r2SCAN+U run on MgFeGe2O6 [C2/c] finished: RMS atomic displacement (Ge, a axis, 298 K) = 0.062 Å, rms vibrational amplitude of Ge in the b direction at 298 K = 0.067 Å, r.m.s. amplitude of thermal vibration of Ge along the c-axis at T = 298 K = 0.062 Å, RMS atomic displacement (O, a axis, 298 K) = 0.080 Å, rms vibrational amplitude of O in the b direction at 298 K = 0.081 Å, r.m.s. amplitude of thermal vibration of O along the c-axis at T = 298 K = 0.076 Å
DFT-r2SCAN run on tetragonal BaBi2Al4O12 [I4/m] finished: r.m.s. amplitude of thermal vibration of Ba along the c-axis at T = 298 K = 0.105 Å, rms thermal displacement of Ba atoms normal to the c axis at 298 K = 0.098 Å, r.m.s. amplitude of thermal vibration of Bi along the c-axis at T = 298 K = 0.049 Å, rms thermal displacement of Bi atoms normal to the c axis at 298 K = 0.059 Å, r.m.s. amplitude of thermal vibration of Al along the c-axis at T = 298 K = 0.057 Å, rms thermal displacement of Al atoms normal to the c axis at 298 K = 0.065 Å
DFT-r2SCAN run on tetragonal BaFe2P2 [I4/mmm] finished: r.m.s. amplitude of thermal vibration of Ba along the c-axis at T = 298 K = 0.100 Å, rms thermal displacement of Ba atoms normal to the c axis at 298 K = 0.094 Å, r.m.s. amplitude of thermal vibration of Fe along the c-axis at T = 298 K = 0.087 Å, rms thermal displacement of Fe atoms normal to the c axis at 298 K = 0.075 Å, r.m.s. amplitude of thermal vibration of P along the c-axis at T = 298 K = 0.087 Å, rms thermal displacement of P atoms normal to the c axis at 298 K = 0.080 Å
DFT-r2SCAN run on Y3(SeO3)4F [P63] finished: r.m.s. amplitude of thermal vibration of Y along the c-axis at T = 298 K = 0.078 Å, rms thermal displacement of Y atoms normal to the c axis at 298 K = 0.096 Å, r.m.s. amplitude of thermal vibration of Se along the c-axis at T = 298 K = 0.096 Å, rms thermal displacement of Se atoms normal to the c axis at 298 K = 0.094 Å, r.m.s. amplitude of thermal vibration of O along the c-axis at T = 298 K = 0.113 Å, rms thermal displacement of O atoms normal to the c axis at 298 K = 0.125 Å
DFT-r2SCAN run on Th(SO4)(OH)2 [Pnma] finished: RMS atomic displacement (Th, a axis, 298 K) = 0.085 Å, rms vibrational amplitude of Th in the b direction at 298 K = 0.075 Å, r.m.s. amplitude of thermal vibration of Th along the c-axis at T = 298 K = 0.080 Å, RMS atomic displacement (H, a axis, 298 K) = 0.156 Å, rms vibrational amplitude of H in the b direction at 298 K = 0.215 Å, r.m.s. amplitude of thermal vibration of H along the c-axis at T = 298 K = 0.222 Å
DFT-r2SCAN run on Y6RuO12 [R-3] finished: r.m.s. amplitude of thermal vibration of Y along the c-axis at T = 298 K = 0.068 Å, rms thermal displacement of Y atoms normal to the c axis at 298 K = 0.070 Å, r.m.s. amplitude of thermal vibration of Ru along the c-axis at T = 298 K = 0.057 Å, rms thermal displacement of Ru atoms normal to the c axis at 298 K = 0.058 Å, r.m.s. amplitude of thermal vibration of O along the c-axis at T = 298 K = 0.078 Å, rms thermal displacement of O atoms normal to the c axis at 298 K = 0.084 Å
DFT-r2SCAN run on Cu2HgSnS4 [Pmn21] finished: RMS atomic displacement (Cu, a axis, 298 K) = 0.134 Å, rms vibrational amplitude of Cu in the b direction at 298 K = 0.136 Å, r.m.s. amplitude of thermal vibration of Cu along the c-axis at T = 298 K = 0.130 Å, RMS atomic displacement (Hg, a axis, 298 K) = 0.148 Å, rms vibrational amplitude of Hg in the b direction at 298 K = 0.149 Å, r.m.s. amplitude of thermal vibration of Hg along the c-axis at T = 298 K = 0.138 Å
DFT-r2SCAN run on CaGaB3O7 [Cmme] finished: RMS atomic displacement (Ca, a axis, 298 K) = 0.093 Å, rms vibrational amplitude of Ca in the b direction at 298 K = 0.091 Å, r.m.s. amplitude of thermal vibration of Ca along the c-axis at T = 298 K = 0.090 Å, RMS atomic displacement (Ga, a axis, 298 K) = 0.069 Å, rms vibrational amplitude of Ga in the b direction at 298 K = 0.053 Å, r.m.s. amplitude of thermal vibration of Ga along the c-axis at T = 298 K = 0.050 Å